DFT results

Q: What does N12 give for triclinic C₁₄H₁₄N₄Se₆ (P1̄) (remark: doubtful: it includes the strain energy of another functional's geometry)?
A: The ΔHf is 0.05 eV atom⁻¹.